Simulation summary

## tetragonal Y5Si2B8 (P4/mbm)
r2SCAN results
nearest-neighbour B–B distance: 1.76 Å
nearest-neighbour Si–Si distance: 2.35 Å
first-neighbor distance r(Y–B): 2.64 Å

## monoclinic NaTl3Pa2Te6 (C2/m)
r2SCAN+rVV10 results
first-neighbor distance r(Pa–Te): 2.94 Å
first-neighbor distance r(Na–Te): 3.20 Å
first-neighbor distance r(Tl–Te): 3.37 Å

## tetragonal CrPd9Sn2 (P4/mmm)
r2SCAN results
first-neighbor distance r(Cr–Pd): 2.76 Å
nearest-neighbour Pd–Pd distance: 2.76 Å
first-neighbor distance r(Pd–Sn): 2.81 Å

## rhombohedral MnZr4S8 (R-3m)
r2SCAN results
first-neighbor distance r(Zr–S): 2.56 Å
first-neighbor distance r(Mn–S): 2.59 Å